Computed values

bare, unpassivated (001) surface of the C54 polymorph of TiSi$_2$, surface Ti atom (bonded to 8 Si, and to C of the adsorbate; level with the adsorbate-free surface's top heavy atom) beside reacted SiHMe3 (split into C3H9Si (on Si and Ti) and H (on Si and Ti)), coverage 0.64 per nm²
functional: r2SCAN+rVV10
remark: the thin slab distorts; the surface is metastable, as it has a lower form; other products may be lower
distance from Ti to its nearest bonded Si neighbour: 2.56 Å
largest bond length d(Ti–Si): 2.87 Å
titanium–carbon bond distance to the adsorbate: 2.60 Å